DFT results

HSE06 hybrid DFT run on monoclinic zirconium oxide, complex formed by F at the O position and the F interstitial, charge state -1, total spin 1/2, O site with CN = 3 (avg. O–Zr 2.09 Å), point group ≈ C1 finished: net spin on all the F atoms = 0.03 electrons, net spin on all the O atoms = 0.23 electrons, net spin on all the Zr atoms = 0.73 electrons